GGA-PBEsol gives InAl2Sb3 [P3m1] (at 4.5 GPa) a hole effective mass (harmonic mean over directions) of 0.157 m_e.
GGA-PBEsol predicts that the lead yttrium gallium oxide PbYGaO<sub>4</sub> [I4mm, tetragonal] (remark: doubtful: it relaxed to a cell whose proportions differ from the given one's by over 8%) has a formation enthalpy of -2.2 eV atom⁻¹.
MS2 gives ZrAl3-type Pd3Tl [I4/mmm] (+0.5% biaxial strain in the (110) plane) a strain energy E<sub>s</sub> of 0.472 meV atom⁻¹ and a direction-averaged in-plane stress σ<sub>ip</sub> (positive for tension) of 1.009 GPa.
GGA-PBE gives Ba3HfTi2O9 [Cmmm] a maximum first-shell bond length around hafnium of 2.106 Å.
LDA gives a 2D form of cobalt fluoride CoF<sub>2</sub> a magnetic moment per atom of 1.0 Bohr magnetons per atom.
GGA-PBEsol predicts that MgS3 [Pmm2] (remark: doubtful) has a DOS within ~0.2 eV of E<sub>F</sub> of 0.132 states/eV per atom.
r²SCAN gives ordered Mg<sub>0.2</sub>Zn<sub>0.8</sub>O [Imm2, orthorhombic] (uniaxial [010] strain of +2.4%) a maximum first-shell bond length around oxygen of 1.986 Å and a mean lateral strain ε<sub>lat</sub> of -0.934 %.
GGA-PBE gives CdCs<sub>2</sub>O<sub>6</sub>Se<sub>2</sub> [R-3m, rhombohedral] (biaxially strained by +1.5% in the (10-10) plane) a m<sub>e</sub>* of 0.63 m_e.